{"formula": "orthorhombic Ag2Te2O7", "sg": "Imma", "case": "relaxed using the r2SCAN functional, a the shortest axis and b the longest", "xc": "PBEsol + Boltzmann transport with a constant mean free path", "remark": "the same calculation in r2SCAN missed its lab check; it has a gap, or nearly one, in some functional, so may be no metal; so anisotropic that a polycrystal's value can lie far from the mean", "apparent carrier density from the size of the mean Hall coefficient at 295 K [×10²² cm⁻³]": 0.391, "Hall mobility at 295 K per nm of mean free path [cm²/(V s)]": 1.23}
{"formula": "wurtzite AlN with 8.33% B on the cation sublattice", "case": "(0001) epitaxial film, biaxial strain of 0%, alloy modelled by one Al44B4N48 SQS, spatially uniform P reversal passing through hexagonal BN-like layers", "xc": "r2SCAN+rVV10", "remark": "this method missed its lab check; real films switch at far lower fields", "intrinsic coercive field from the path's steepest slope (forward) [MV/cm]": 36.3, "intrinsic coercive field from the path's steepest slope (backward) [MV/cm]": 36.6}
{"formula": "polar orthorhombic (Pca21) Hf0.5Zr0.5O2 with Ca on 3.12% of the cation sites, compensating vacancies on 1.56% of the O sites and uncompensated vacancies on 1.56% of the O sites", "case": "stress-free, one quasi-random Zr16Hf15CaO62 cell, uniform polarization reversal with oxygen crossing the cation planes, through Pbcm", "xc": "r2SCAN+rVV10", "volume per cation site (at the transition state) [Å³]": 32.78, "calculated band gap (at the transition state) [eV]": 1.39}
{"formula": "uncovered (111) face of copper", "case": "band of the C-C stretch of CH bonded to two C (mixed with the bend of CH bonded to two C; the highest in wavenumber of 3 such; 2 modes per cell) at the reacting site after the step aniline → NHPh* + H* (aniline dissociates at a bond to H), simulation cell of 0.9 nm²", "xc": "r2SCAN+rVV10", "remark": "the product may have lower forms", "mean length of the stretching bonds [Å]": 1.395, "Cartesian force constant between the bond's two atoms (along the bond) [eV/Å²]": 31.4, "share of the named motion in the band [%]": 51}
{"formula": "solid Hf(C5H4Me)2Cl2", "case": "molecular crystal, space group Pnma, Z = 4", "xc": "r2SCAN-D4//rev-vdW-DF2", "remark": "the same calculation in rev-vdW-DF2 missed its lab check on differences between like compounds; melting and decomposition are ignored; this method overstates metal-organics' vapor pressures, on average over tenfold", "log10 of the vapor pressure in Pa (25 °C)": -1.3, "log10 of the vapor pressure in Pa (100 °C)": 2.3, "log10 of the vapor pressure in Pa (150 °C)": 3.9, "log10 of the vapor pressure in Pa (200 °C)": 5.2, "sublimation temperature at a vapor pressure of 1 Torr [K]": 369}
{"formula": "CuAu-ordered GaAlAs2", "sg": "P-4m2", "case": "Sb_Ga, ordered phase of the alloy", "xc": "HSE06 hybrid DFT", "distance from the Sb atom to its nearest neighbour, As (charge +2) [Å]": 2.59, "displacement of the Sb atom from the lattice site (charge +2) [Å]": 0.01, "distance from the Sb atom to its nearest neighbour, As (charge 0) [Å]": 2.69, "displacement of the Sb atom from the lattice site (charge 0) [Å]": 0.26}
{"formula": "tetragonal Ta4N3", "sg": "I4/mmm", "case": "Ni diffusion via vacancies, ordered alloy, substitutional on Ta sites and paired with V_Ta, chemical-potential limits at the pure elements or where vacancies form spontaneously, no competing phases considered", "xc": "PBEsol on r2SCAN geometries", "remark": "the same calculation in r2SCAN missed its lab check; diffusion in real samples may be far faster", "activation energy of diffusion with equilibrium vacancies (Ta-rich) [eV]": 4.74, "activation energy of diffusion with equilibrium vacancies (N-rich) [eV]": 3.73}
{"formula": "the aqueous conversion of [SnF3(OH)2(H2O)]⁻ (octahedral, singlet) to [SnF3(OH)2]⁻ (trigonal bipyramidal, singlet)", "case": "balanced by liquid water", "xc": "LC-ωPBE-D3(BJ)/SMD//B3LYP-D4 with no outer waters", "remark": "not checked against measurements", "standard Gibbs energy change at 25 °C [kJ/mol]": 9.2}
{"formula": "substrate-free Hf0.5Zr0.5O2 film with a thickness of 5 cation layers, cut parallel to the (111) plane of the polar Pca21 crystal", "case": "[001] polar axis, alternating Hf/Zr cation planes, F⁻ adsorption on the positive face and F-for-O substitution on the negative face, 1 of each per 91 Å² (1×2) cell", "xc": "r2SCAN+rVV10", "remark": "not checked against measurements; includes the effect of the field from its faces' net charge", "excess energy per surface area (mean of both faces, relative to the crystal and free HF and H2O at 0 K) [J/m²]": 1.325, "energy relative to the bulk monoclinic (P21/c) phase and free HF and H2O at 0 K [meV per cation]": 414.1, "energy change from the bare film (per pair of charges put on the faces, taking up HF and giving off H2O, negative if favorable) [eV]": -3.823}
{"formula": "Cu vacancy on Al/Cu-terminated D513 Cu2Al3(11-20)", "case": "bulk-terminated surface", "xc": "r2SCAN + transition-state theory with r2SCAN vibrations", "remark": "this method missed its lab check on pure metals' adatoms; this ideal face wouldn't be stable in equilibrium", "log10 of the defect's own diffusion coefficient in cm²/s at 300 °C (along [001])": -12.7, "log10 of the surface mass-transport diffusivity δD in cm³/s at 100 °C (along [001], stoichiometric crystal)": -32.5, "log10 of the surface mass-transport diffusivity δD in cm³/s at 300 °C (along [001], stoichiometric crystal)": -24.3, "log10 of the surface mass-transport diffusivity δD in cm³/s at 400 °C (along [001], stoichiometric crystal)": -22.1}
{"formula": "AsH3 adsorbed on a bare TiN(100) slab", "case": "molecular adsorption, coverage 0.86 nm⁻²", "xc": "vdW-DF2", "remark": "the program warned about an electronic state", "shortest bond from adsorbate As to surface Ti [Å]": 2.93}
{"formula": "GaN", "case": "(Si_Ga–N_i) defect complex, charge 0, Cs symmetry, local vibrational mode: the 11th highest of 11, in a phonon gap", "xc": "r2SCAN meta-GGA", "remark": "its lab check passed, but had no case like this", "harmonic wavenumber [cm-1]": 397, "harmonic wavenumber (¹⁵N in place of ¹⁴N at the defect's N) [cm-1]": 396, "harmonic wavenumber (³⁰Si in place of ²⁸Si at the defect's Si) [cm-1]": 394}